Calculated properties

crystal, space group, case, functional, remark, isotropic component of the ¹⁷⁷Hf hyperfine tensor [MHz], ¹⁷⁷Hf anisotropic hyperfine parameter b (A∥ = a + 2b) [MHz]
monoclinic HfO2, "P2_1/c, monoclinic", "vacancy on the Hf sublattice (V_Hf), charge -1, spin 1/2, about C1 symmetry, nucleus: Hf with 7 O at 2.04 to 2.36 Å, 3.3 Å from the atom with the most spin", DD-PBE0 on HSE06 geometries, the state is in doubt; the isotropic part lacks core polarization, -3.66, 0.15